[r2SCAN+D3(BJ)] S6 Sc1 Ta1 (space group Pm): lattice parameter a = 5.059 Å, unit-cell edge length b = 3.450 Å, unit cell dimension c = 8.976 Å, mass per unit volume = 4.468 g/cm3, avg. NN distance r_NN = 2.284 Å, β (conventional cell) = 97.14 degrees
[SevenNet-0 (machine-learned potential)] C1 N1 Zr3 (space group R32), neutral C-site vacancy, relative to the pure elements, supercell of 30 atoms: formation energy E_f = 1.4 eV
[rev-vdW-DF2] Se3 Te5 (space group I4/mmm): formation energy = 0.0 eV per atom
[rev-vdW-DF2] ordered GeS0.5Se0.5 (space group Pmc2_1), two-dimensional (2D) nanosheet, 2-layer: cleavage energy = 0.5 J m-2
[GGA-PBE] (11-20) Cu2 La1 surface (space group P6/mmm), t_film = 4.3 Å: work function = 3.2 eV
[GGA-PBE] (001) As2 Co1 Ni1 surface (space group Pnnm), t_film = 5.4 Å: E_surf = 1.2 J m-2
[GGA-PBEsol] Ag3 Au1 In1 (space group R3m), Hg-for-Au substitution, 25% Hg-doped, under +1.5% (0001) epitaxial strain: lattice parameter a = 3.024 Å, unit cell dimension c = 34.69 Å, mean dopant-site bond length (CN = 12) = 2.959 Å, relative change in volume per atom = 0.873 %
[GGA-PBE] Ca1 Cu5 (space group P6/mmm), Y-for-Ca substitution, 1 in every 6 substituted: D(E) averaged from about 0.4 eV below to about 0.4 eV above E_F = 0.404 states/eV per atom
[GGA-PBEsol] (11-20) N1 Na1 Sn1 surface (space group P6_3mc), t_film = 6.6 Å: EA = 2.7 eV
[GGA-PBEsol] rhodium, (0001)-oriented film, roughly 11 Å in thickness, outermost Rh sites occupied by Co: DOS spin polarization near E_F = -9.51 %, largest on-site spin moment = 2.039 μ_B
[GGA-PBE] molybdenum ditelluride, two-dimensional (2D) nanosheet: D(E) averaged from about 0.4 eV below to about 0.4 eV above E_F = 0.293 states/eV per atom
[HSE06@PBE] α-quartz SiO2 (space group P3221): calculated band-gap energy = 7.9 eV [lab value: band gap 9.0 eV (quartz, approximate)]
[GGA-PBEsol] (10-11) scandium oxide surface (space group R-3c), t_film = 6.6 Å: ionization potential = 7.8 eV
[PBE+rVV10L] aluminum nitride, Pb-for-Al substitution, 2.78% Pb-doped, under +1% (0001) epitaxial strain: total magnetic moment per cell = 0.990 μ_B, largest on-site spin moment = 0.158 μ_B
[optB88-vdW] Mo1 S1 Se1 (space group P-3m1), two-dimensional (2D) nanosheet, 3-layer (remark: doubtful): ionization potential = 5.6 eV
[r²SCAN] Al1 Ga1 In2 O6 (space group P-6m2), neutral Al-on-Ga antisite, 40 atoms/cell: calculated largest E_g near the Fermi energy = 2.296 eV, calculated energy gap between occupied and unoccupied states = 2.296 eV
[GGA-PBE] Mg1 Pb1 (space group P4/mmm): D(E) averaged from about 0.2 eV below to about 0.2 eV above E_F = 0.449 states/eV per atom, average electron speed at the Fermi level = 11.99 10⁵ m/s
[HSE06@PBE] rutile magnesium fluoride (space group P4_2/mnm): calculated band-gap energy = 9.3 eV [lab value: optical gap 11.8 eV (single crystal)]
[HSE06@PBE] defect chalcopyrite ZnGa2S4 (space group I-4), neutral S interstitial, 35-atom cell: calculated largest E_g near the Fermi energy = 2.873 eV, calculated energy gap between occupied and unoccupied states = 2.873 eV
[GGA-PBE] Sn4Si3Ge (space group Cm): formation energy = 0.1 eV per atom
[MACE-MPA-0 (machine-learned potential)] (010) Al1 As3 In2 surface (space group Cc), t_film = 19.2 Å: E_surf = 0.5 J m-2
[r²SCAN] γ-brass Au5Cd8, Ga-for-Au substitution (13-fold site), 1 in every 10 substituted (remark: doubtful): ΔE_sub = 0.5 eV
[AM05] (010) Co1 Fe1 surface (space group P2_1/m), t_film = 7.9 Å: D(E) averaged from about 0.2 eV below to about 0.2 eV above E_F = 1.014 states/eV per atom, DOS spin polarization near E_F = -68.35 %, largest on-site spin moment = 2.769 μ_B
[SevenNet-0 (machine-learned potential)] nickel trialuminide (space group R-3m): volume = 14 Å^3/atom